cubic Zn13Rb (Fm-3c) / r2SCAN / reflectance (450 nm): 70 % / reflectance (550 nm): 68 % / reflectance (633 nm): 70 % / reflectance (650 nm): 71 %
rutile-type rhodium dioxide / r2SCAN / reflectance (450 nm): 37 % / reflectance (550 nm): 26 % / reflectance (633 nm): 22 % / reflectance (650 nm): 23 %
La2Zn4GaAl3 (P-4m2) / r2SCAN / reflectance (450 nm): 57 % / reflectance (550 nm): 58 % / reflectance (633 nm): 59 % / reflectance (650 nm): 59 %
monoclinic Zn2MgBa2 (C2/c) / r2SCAN / reflectance (450 nm): 49 % / reflectance (550 nm): 59 % / reflectance (633 nm): 67 % / reflectance (650 nm): 68 %
LaYCuAg (F-43m) / r2SCAN / reflectance (450 nm): 47 % / reflectance (550 nm): 34 % / reflectance (633 nm): 56 % / reflectance (650 nm): 56 %
orthorhombic In5PtPdBa (Imm2) / r2SCAN / reflectance (450 nm): 57 % / reflectance (550 nm): 64 % / reflectance (633 nm): 67 % / reflectance (650 nm): 67 %
orthorhombic RuTiAs (Pnma) / r2SCAN / reflectance (450 nm): 53 % / reflectance (550 nm): 54 % / reflectance (633 nm): 53 % / reflectance (650 nm): 54 %
tetragonal WTi2P2 (P4/mbm) / r2SCAN / reflectance (450 nm): 45 % / reflectance (550 nm): 54 % / reflectance (633 nm): 60 % / reflectance (650 nm): 61 %
tetragonal MoNb4Si3 (I4/mcm) / r2SCAN / reflectance (450 nm): 53 % / reflectance (550 nm): 56 % / reflectance (633 nm): 57 % / reflectance (650 nm): 58 %
Ba2Pt6BAs (R-3m) / r2SCAN / reflectance (450 nm): 48 % / reflectance (550 nm): 55 % / reflectance (633 nm): 55 % / reflectance (650 nm): 55 %
orthorhombic AlCu5 (Amm2) / r2SCAN / reflectance (450 nm): 62 % / reflectance (550 nm): 69 % / reflectance (633 nm): 77 % / reflectance (650 nm): 79 %
tetragonal Sn2PtPdSr (P4/nmm) / r2SCAN / reflectance (450 nm): 49 % / reflectance (550 nm): 64 % / reflectance (633 nm): 66 % / reflectance (650 nm): 66 %
Hf6MoZn5 (Cmmm) / r2SCAN / reflectance (450 nm): 53 % / reflectance (550 nm): 54 % / reflectance (633 nm): 53 % / reflectance (650 nm): 53 %
rhombohedral Zn12Au6Rh (R-3m) / r2SCAN / reflectance (450 nm): 68 % / reflectance (550 nm): 71 % / reflectance (633 nm): 69 % / reflectance (650 nm): 69 %
monoclinic Rh2MgCa8 (C2/m) / r2SCAN / reflectance (450 nm): 48 % / reflectance (550 nm): 59 % / reflectance (633 nm): 59 % / reflectance (650 nm): 59 %
Ca2NiPt2 (Immm) / r2SCAN / reflectance (450 nm): 48 % / reflectance (550 nm): 49 % / reflectance (633 nm): 50 % / reflectance (650 nm): 50 %
orthorhombic Al4NiLu (Cmcm) / r2SCAN / reflectance (450 nm): 60 % / reflectance (550 nm): 59 % / reflectance (633 nm): 58 % / reflectance (650 nm): 58 %
tetragonal In3ZnCa (I4mm) / r2SCAN / reflectance (450 nm): 73 % / reflectance (550 nm): 62 % / reflectance (633 nm): 62 % / reflectance (650 nm): 63 %
monoclinic Cu3SrAs2 (C2/m) / r2SCAN / reflectance (450 nm): 41 % / reflectance (550 nm): 44 % / reflectance (633 nm): 41 % / reflectance (650 nm): 41 %
tetragonal Ga3PdLa (I4mm) / r2SCAN / reflectance (450 nm): 50 % / reflectance (550 nm): 58 % / reflectance (633 nm): 59 % / reflectance (650 nm): 60 %
ThNi2P2 (Pnma) / r2SCAN / reflectance (450 nm): 45 % / reflectance (550 nm): 43 % / reflectance (633 nm): 43 % / reflectance (650 nm): 44 %
Sr2CaYS4 (P2/m) / r2SCAN / reflectance (450 nm): 10 % / reflectance (550 nm): 6 % / reflectance (633 nm): 3 % / reflectance (650 nm): 2 %
monoclinic ordered Ba0.5Sr0.5Bi2 (Pm) / r2SCAN+rVV10 / reflectance (450 nm): 54 % / reflectance (550 nm): 52 % / reflectance (633 nm): 53 % / reflectance (650 nm): 53 %
orthorhombic ZnIrY (Cmcm) / r2SCAN / reflectance (450 nm): 44 % / reflectance (550 nm): 49 % / reflectance (633 nm): 55 % / reflectance (650 nm): 56 %